With PBEsol, we obtain for Co in the symmetric tilt Σ3(111)/[1-10] GB of fcc Ir (one solute atom per 0.77 nm²) (remark: the same calculation in r2SCAN missed its lab check) a segregation energy from a substitutional site in bulk Ir (negative if bound) (most stable site) of -0.14 eV.